Calculated properties

At the DFT-r2SCAN level, the He interstitial (He_{i}) in TiSi (Pnma, no. 62) (ground-state configuration, He adjacent to 4 Ti and 2 Si) shows a shortest He-Ti distance of 1.87 Å, a shortest He-Si distance of 2.33 Å and a distance of He from the nearest ideal Ti site of 1.80 Å.
According to DFT-r2SCAN, He at a vacancy trap on the Ti sublattice of TiC (Fm-3m, no. 225) (He environment: 5 Ti + 14 C, off-lattice host C) has a shortest He-Ti distance of 2.35 Å, a shortest He-C distance of 2.44 Å, a distance of He from the nearest ideal C site (a vacated one) of 0.01 Å and a distance of He from the nearest vacated Ti site of 2.2 Å.